Simulation summary

We ran r2SCAN+rVV10 on an Al atom (bonded to 3 C, and to O of the surface) of intact adsorbed AlEt3 on pristine (001) facet of m-HfO$_{2}$ (coverage 0.95 × 10¹⁴ cm⁻²) (remark: the surface is metastable, as it has a lower form; at best metastable, as a reacted form is lower) and found that its distance from Al to its nearest bonded C neighbour is 1.97 Å, its longest Al–C bond is 2.11 Å, its length of the Al-O bond to the substrate is 1.79 Å and its height z (z = 0 at the top heavy atom of the adsorbate-free surface) is 1.8 Å.